Computed values

| Formula | Case | Method | Remark | Reaction energy (from the separated reactants to the adsorbed products) [eV] |
|---|---|---|---|---|
| amorphous HfO2 surface with an OH density of 6.7 nm⁻² | reaction [C8H17S]* + Hf(NMe2)4 → NMe2* + [C8H17S]Hf(NMe2)3 (Hf(NMe2)4 = tetrakis(dimethylamido)hafnium) at a full inhibitor layer of 1-octanethiol (bound by OctSH + OH* → C8H17S* + H2O; 4.2 per nm²), 1.19 nm² cell | optB88-vdW//r2SCAN+rVV10 | not checked against measurements; one patch of a glass that a learned potential made | 2.03 |